DFT results

AuPO₄ (gold(III) phosphate) in C2/c was studied in DSH+SOC, where its calculated smallest direct gap equals 5.320 eV. Cs2NaIrCl6 in P-3m1 was studied in DFT (r2SCAN), where its calculated smallest direct gap equals 2.451 eV. Within hybrid DFT (HSE06), CdAu2GeS2Se2 in C2 is found to have a calculated smallest direct gap of 2.050 eV. Within DFT-PBEsol, ordered Hg₀.₅Zn₀.₅Te in I-42d (at 3 GPa) is found to have a calculated smallest direct gap of 0.335 eV.